Simulation summary

compound; space group; system; theory; ΔH_f [eV per atom]; measured
PdBi; P213; -; r2SCAN; -0.13; -
Li₄PdH₄; R3̄m, rhombohedral; -; r2SCAN; -0.41; -
RaSrThSnO₆; R3, rhombohedral; -; r2SCAN+rVV10; -3.07; -
Sc₂RhBi; Fm3̄m, cubic; -; r2SCAN; -0.59; -
Na₂MgH₄; Cmce, orthorhombic; -; r2SCAN+rVV10; -0.30; -
Pd₃Tl₂Bi; P6/mmm, hexagonal; -; r2SCAN+rVV10; -0.18; -
IrPtBe3; I4mm; -; r2SCAN+rVV10; -0.67; -
BaSrO₂; Pmmn, orthorhombic; -; HSE06; -2.64; -
Li₅CdO₃; P2/c, monoclinic; -; HSE06; -1.65; -
CsTaO₂(OH)₂; P31m, trigonal; -; r2SCAN; -2.15; -
manganese monosilicide (MnSi); Pm3̄m, cubic; spin-paired calculation; r2SCAN; -0.11; MnSi (P213): formation enthalpy = -14.48 kcal/mol (298 K)
ScSCl; P3m1, trigonal; -; rev-vdW-DF2; -2.11; -
MoO2Br2; Cc; -; r2SCAN+rVV10; -1.42; MoO2Br2 (phase not stated): formation enthalpy = -150.4 kcal/mol (298 K)
Li₂PdZn; Fm3̄m, cubic; -; r2SCAN; -0.32; -
KPd₂Se₃; R3̄m, rhombohedral; -; r2SCAN+rVV10; -0.68; -
Cs₂(ClO₄)I; I4̄2m, tetragonal; -; r2SCAN; -0.95; -